Calculated properties

According to DFT-PBEsol, a (110)-oriented ordered Ta<sub>0.5</sub>Nb<sub>0.5</sub>P surface (Pmm2) (film 5.9 angstroms in thickness) has a vacuum work function of 3.96 eV.